Computed values

At the LAK on r2SCAN geometries level, an In atom (neighbours O at 2.03, 2.11, 2.21, 2.24 and 2.27 Å; nearest metal Ga at 2.91 Å; 4.86 Å from the defect) at an O vacancy (charge +1; the missing O was bonded to 1 In, 1 Ga and 1 Zn; nearest metals In at 2.3 Å, Zn at 2.3 Å, Ga at 2.6 Å, Zn at 3.2 Å and Zn at 3.4 Å) in low-density amorphous InGaZnO4 (5.53 g/cm³) (remark: not checked against measurements; a learned potential made the glass; it may ionize in a larger cell; the isotropic part lacks core polarization) shows a ¹¹⁵In isotropic hyperfine coupling constant of 74.0 MHz, a ¹¹⁵In hyperfine interaction along the principal axis of weakest coupling of 71.0 MHz, a ¹¹⁵In hyperfine coupling tensor principal component (intermediate in magnitude) of 72.0 MHz and a principal value of A(¹¹⁵In) with the largest magnitude of 77.0 MHz.